First-principles data

interstitial O in amorphous In2O3, mean over sites | DFT-HSE06 (remark: a learned potential made the glass; not checked against measurements, and a related check on crystals missed) | (0/2-) level relative to the valence band maximum: 1.51 eV